DFT results

## ZnSnO2 (space group Pmm2, #25)
HSE06@PBE results
calculated smallest direct gap: 1.943 eV